orthorhombic Ag2PdTe (Cmcm) / GGA-PBEsol / energy of formation: -0.06 eV per atom
tetragonal Ag2CoS4Sn (I-4), (001)-plane biaxial strain: -0.5% / r2SCAN meta-GGA / strain normal to the (001) plane: 0.763 %